DFT results

Q: What does hybrid DFT (HSE06) give for Be on Ga's site next to Be on Ga's site in wurtzite GaN (P63mc) (charge -1, spin 1/2, about Cs symmetry, nucleus: Ga with 4 N at 1.95 Å, 5.13 Å from the atom with the most spin) (remark: the isotropic part lacks core polarization)?
A: The ⁶⁹Ga principal hyperfine coupling constant (smallest in magnitude) is 1.24 MHz, the gallium-69 hyperfine parameter along the principal axis of second-strongest coupling is 1.33 MHz and the ⁶⁹Ga principal hyperfine coupling constant (largest in magnitude) is 5.09 MHz.